DFT results

Compound	Symmetry	System	Method	Result
Fe4MnNi	No. 38	-	PET-OMat-S (machine-learned potential)	V/N 11.5 Å3/atom
Cu2GeS2SeTeZn	No. 1	-	PET-OMAD-S (machine-learned potential)	mixing energy relative to Cu2ZnGeS2Te2 and Cu2ZnGeS2Se2 in the C2 structure 6.209 meV per atom
Al4GaN6Sc	No. 156	neutral Vac_Al center (site 3 of 4), 36-atom simulation cell	DFT-HSE06	calculated maximum gap around the Fermi energy 1.463 eV; calculated energy of the lowest unoccupied state relative to the highest occupied state 1.216 eV; net μ_spin per cell 3 Bohr magnetons; maximum atom-resolved spin moment 0.598 Bohr magnetons
ordered Sn0.4Ge0.6Se0.8Te0.2	No. 8	(010) facet, 8.2 Å thick layer	DFT (LDA)	calculated smallest direct gap 0.824 eV